When SiH2Cl2 adsorbed on hydroxylated monoclinic ZrO2(001), with 7.5 bridging OH per nm² (coverage 0.93 per nm², intact) is calculated with r2SCAN+rVV10 (remark: partly dissociated, with a bond stretched by over 18%), the net Bader charge on the adsorbate is 0.09 e and the vacuum level shift on adsorption is 0.36 eV.
When the reactant complex of the gas-phase ligand exchange SiBr(CH3)3 + Al(CH3)3 → Si(CH3)4 + Al(CH3)2Br (singlet) is calculated with ωB97X-D3(BJ), the entropy at 298 K and 1 bar relative to the separated reactants is -156.0 J/(mol K) and the total Hirshfeld charge on the first reactant's atoms is 0.26 e.
We ran HSE06 + one-dimensional multiphonon theory on B in an interstitial position in quartz (SiO₂) (P3₂21) (net magnetization 0 μB (q = -1), 1 μB (q = -2), metastable geometry for q = -2) (remark: the repulsion is overstated; such values missed their lab check badly, and real capture can be far faster) and found that its direct multiphonon capture cross-section at 300 K (electron capture at charge -1) is 4.1e-24 cm², its direct multiphonon capture cross-section at 450 K (electron capture at charge -1) is 1.1e-22 cm², its direct multiphonon capture coefficient at 300 K (electron capture at charge -1) is 6.9e-17 cm³/s and its activation energy of the capture cross-section near 300 K (electron capture at charge -1) is 0.23 eV.
When gaseous AsH(NEtMe)2 (name: bis(ethylmethylamino)arsine) is calculated with ωB97M-V//ωB97X-D3(BJ) (remark: the ion is at best metastable), the As 4p share of the extra electron's orbital in the relaxed anion is 57 %, the N 2p share of the extra electron's orbital in the relaxed anion is 28 %, the H 1s share of the extra electron's orbital in the relaxed anion is 5 %, the share of the extra electron's orbital in the relaxed anion that lies outside the free atoms' occupied shells is 5 % and the root-mean-square radius of the extra electron's orbital in the relaxed anion is 2.2 Å.